{"formula": "cubic Cu", "sg": "#225", "case": "substitutional Zn-F pair (both on Cu sites), 108 atoms in the defect-free supercell", "xc": "PBEsol on rescaled r2SCAN geometries", "remark": "not checked against measurements; only an order of magnitude, with no vibrational entropy", "log10 of the equilibrium association constant K = [XY]/([X][Y]) in dilute solution at 100 °C (pair and free-solute concentrations per host atom)": 1.8, "log10 of the equilibrium association constant K = [XY]/([X][Y]) in dilute solution at 400 °C (pair and free-solute concentrations per host atom)": 1.2}